Computed values

At the r2SCAN+rVV10 level, the etch step (*Si)(*SiH)SiF2 + HF(g) + H2O(g) → (*SiH)SiF3 + *SiH + H2O(g) (HF breaking the Si-Si back bond, with H2O as the proton's relay; once the site has reacted with 1 HF) on (110) surface of silicon with every outermost atom terminated by a single hydrogen atom (periodic slab with a lateral area of 1.25 nm²) shows a zero-point energy correction to the barrier relative to the adsorbed reactant of 0.02 eV, a ΔE_ZPE of the transition state vs. separated reactants of 0.18 eV, a ZPVE correction to ΔE_coads of the two molecules in the pre-reaction state of 0.16 eV and a vibrational zero-point energy of the separated products relative to that of the separated reactants of 0.04 eV.